Simulation summary

Within r²SCAN, LaFeCoSi2 (I-4m2) is found to have a ΔH_f of -0.55 eV atom⁻¹.
Within r²SCAN+rVV10, Zr6CCl12 (R-3) is found to have an average volume per atom of 22.5 Å³ per atom.
TlAsSe2 (P2_1, monoclinic) was studied in r²SCAN, where its density ρ equals 6.06 g/cm³, its E_compound − E_competing phases equals 32 meV/atom and its energy of cohesion equals 2.77 eV atom⁻¹.
Within r²SCAN, interstitial H in CaMg2Pd (Cmcm) is found to have a binding energy (BE) of one additional H atom of 0.31 eV, an excess volume of the cell with one added H atom over the pristine cell of 1.0 Å3 and a net cell magnetic moment change ΔM for one added H atom of 0.00 μB.
Within r²SCAN+rVV10, the (110) surface of Li5Pd8Pb3 (Pm-3m) is found to have an E_surf of 1.05 J/m2.
Within r²SCAN, CuBa2Si (Cmcm, orthorhombic) is found to have a density ρ of 5.38 g/cm³, an E_compound − E_competing phases of 88 meV/atom, an energy of cohesion of 3.40 eV atom⁻¹ and a total density of states (TDOS) at E_F of 0.58 per eV per atom.
chalcopyrite LiGaTe2 (I-42d) was studied in r²SCAN+rVV10, where its density ρ equals 4.67 g/cm³, its E_compound − E_competing phases equals -20 meV/atom and its energy of cohesion equals 3.13 eV atom⁻¹.
Within RPBE, a Ga2NiNd(131) slab (Cmmm, orthorhombic) is found to have a N adsorption energy (RPBE) of -0.46 eV.